According to r²SCAN+SOC, a neutral Nb vacancy (site 3 of 7) in Nb13W3 (Amm2) (32-atom cell) has an average DOS within approximately ±0.4 eV of the Fermi level of 1.083 states/eV per atom.

At the r2SCAN meta-GGA level, a substitutional Fe impurity at the Ru site in tetragonal V$_2$Ru (I4/mmm, No. 139) (1/9 substitution) shows an average DOS within approximately ±0.4 eV of the Fermi level of 0.786 states/eV per atom.

According to r2SCAN meta-GGA, the neutral N vacancy (site 1 of 2) in trigonal Hf$_8$Al$_4$CN$_3$ (P$\bar{3}$m1, No. 164) (48-atom simulation cell) has an average DOS within approximately ±0.4 eV of the Fermi level of 0.379 states/eV per atom.

At the DFT (PBEsol) level, a substitutional Pb impurity at the Sn site (site 1 of 7) in triclinic Co$_2$Sn$_{13}$ (P$\bar{1}$, No. 2) (1/26 substitution) shows an average DOS within approximately ±0.4 eV of the Fermi level of 0.450 states/eV per atom.